DFT results

## WMo2VSe8 (Pm)
PBE+D3(BJ) results
formation energy: -0.55 eV/atom